According to MACE-MPA-0 (machine-learned potential), a two-dimensional structure of Rh3IrAs4I4 (remark: doubtful: the cell and its end members may not have kept one structure) has an energy of mixing from RhAsI and IrAsI as such sheets of -2.915 meV/atom.
At the LDA level, a two-dimensional structure of RhIrAs2I2 (remark: doubtful: it includes the strain energy of another functional's geometry) shows an energy of mixing from RhAsI and IrAsI as such sheets of -5.971 meV/atom.
According to LDA, a two-dimensional structure of RhIr3As4I4 (remark: doubtful: it includes the strain energy of another functional's geometry) has an energy of mixing from RhAsI and IrAsI as such sheets of -6.726 meV/atom.